Simulation summary

Calculations on a Hf atom (in C4H11HfN2; bonded to 2 N and C, and to 2 O of the surface) of the adsorbed product of the step O-Hf(NMe2)3* → O-Hf(NMe2)(NMeCH2)* + HNMe2 (earlier: Hf(NMe2)4 binds at O-H and loses NMe2 as HNMe2) on hydroxyl-covered monoclinic HfO₂(1̄11) with OH densities of 2.3 nm⁻² (terminal) and 2.3 nm⁻² (bridging) (coverage = 0.76/nm2) with HSE06 ΔSCF on r2SCAN+rVV10 geometries (remark: not checked against measurements; the product may have lower forms; less sure for a transition metal in a compound) yield a change in hafnium 4f7/2 binding energy from Hf bound to 4 N in tetrakis(dimethylamino)hafnium gas of 0.22 eV.